Calculated properties

| Formula | Space group | Theory | Result |
|---|---|---|---|
| CdInAlTe₄ | I4̄, No. 82 | HSEsol | calculated minimum direct band gap 2.13 eV; ρ 5.51 g/cm^3; decomposition energy ΔEd (compound minus competing phases) -2 meV/atom |
| CsMn₂Cl₆ | P2₁/m, No. 11 | r²SCAN+rVV10 | site magnetic moment (max.) 4.23 μ_B; Fermi-level spin polarization magnitude 100 % |